Formula, Space group, System, Functional, Remark, Result
sodium lithium tantalum oxide (NaLiTa2O6), "R3, no. 146", "W-for-Ta substitution (W(Ta)) (site 2 of 2), 1 in 8", DFT (PBE), doubtful, total magnetization of the cell 0.333 μB; largest single-site spin moment (m_max) 0.152 μB
PdPt7GeSi7, "Pm, no. 6", "neutral Si monovacancy (V(Si)) (site 4 of 5), 32-atom cell", DFT (PBEsol), -, average DOS within approximately ±0.4 eV of the Fermi level 0.239 states/eV per atom
RhPbBi, Ima2, "(010) surface, 10.1 Å film", revPBE, -, average DOS within approximately ±0.2 eV of the Fermi level 0.663 states/eV per atom
tungsten molybdenum nitride (W3MoN4), "P-6m2, no. 187", "C-for-N substitution (C(N)) (next to 6 W), 1 in 12", r2SCAN meta-GGA, -, substitution energy -0.47 eV